Task: estimate the r²SCAN result for Zr4Rh4In3Ga [Imm2].
Answer: In–neighbour distance averaged over the 3 closest atoms 2.661 angstrom

Q: What does rev-vdW-DF2 give for Ga5 In1 S8 [P2/m]?
A: The In–neighbour distance averaged over the 3 closest atoms is 2.632 angstrom and the Ga–neighbour distance averaged over the 3 closest atoms is 2.403 angstrom.